DFT results

ferroelectric LiNbO3 (R3c), S on O's site, with the pure elements as reservoirs | rev-vdW-DF2 with HSE06 band edges (remark: not checked against measurements) | formation energy with Fermi level in mid gap: 4.04 eV | most stable charge with Fermi level in mid gap: 2 e
the reaction C2* → 2 C* on Si-terminated CoSi2(111) | RPBE//rev-vdW-DF2 (remark: the saddle has no imaginary mode on a rigid slab; the barrier may be too low, as DFT didn't follow the whole path) | activation barrier from the adsorbed reactant: 2.24 eV
an α-In2Se3-type monolayer of Ga2S3, relaxed from a polar start, fourfold metal below and sixfold above | HSE06 on r2SCAN+rVV10 geometries (remark: not checked against measurements) | valence band maximum relative to the vacuum above (at 0.31 of the way from Γ to M): -7.505 eV | conduction band minimum relative to the vacuum above (at M): -4.750 eV
AlLaPt (No. 62), r2SCAN structure, axes b < a < c | r2SCAN + SOC | ballistic conductance per area (across the (001) plane): 0.165 ×10¹⁵ S/m² | ballistic conductance per area (across the (100) plane): 0.249 ×10¹⁵ S/m² | ballistic conductance per area (across the (010) plane): 0.220 ×10¹⁵ S/m² | ballistic conductance per area (across the (110) plane): 0.243 ×10¹⁵ S/m² | ballistic conductance per area (across the (101) plane): 0.218 ×10¹⁵ S/m² | ballistic conductance per area (across the (011) plane): 0.212 ×10¹⁵ S/m²
polar orthorhombic (Pca21) HfO2, clamped to the polar phase's (011) plane at 0% biaxial strain, in its own lowest orientation | r2SCAN+rVV10 (remark: not checked against measurements) | shortest edge of the pseudocubic cell: 5.018 Å | middle edge of the pseudocubic cell: 5.044 Å | longest edge of the pseudocubic cell: 5.231 Å
stepped Ag(100) surface with a single Cu adatom at a close-packed step | transition-state theory on PBEsol with r2SCAN+rVV10's prefactor (remark: the same calculation in r2SCAN+rVV10 missed its lab check on barriers; the prefactor is assumed, and may be tenfold off) | rate per path of descending the step by exchange (25 °C): 480000 s⁻¹ | rate per path of descending the step by exchange (100 °C): 1.2e+07 s⁻¹ | rate per path of descending the step by exchange (250 °C): 4.3e+08 s⁻¹ | rate per path of descending the step by exchange (400 °C): 3.2e+09 s⁻¹
gaseous BMe2(OiPr), name: isopropoxydimethylborane | ωB97M-V without VV10//ωB97X-D3(BJ) | dipole moment: 1.42 D
Cu2O(100) with 5.6 bridging OH per nm² (a model of copper's native oxide), H2O adsorbed on a full inhibitor layer of acetic acid (bound by AcOH + OH* → C2H3O2* + H2O; 5.6 per nm²), 1.43 nm² cell, gas at 10 Pa | transition-state theory on HSE06-D3(BJ)//r2SCAN+rVV10 (remark: r2SCAN+rVV10 missed its lab check on layers' densities and losses; the reference surface relaxed to a lower form) | log10 of the equilibrium fractional coverage by the intact molecule, ignoring reactions (250 °C): -10.2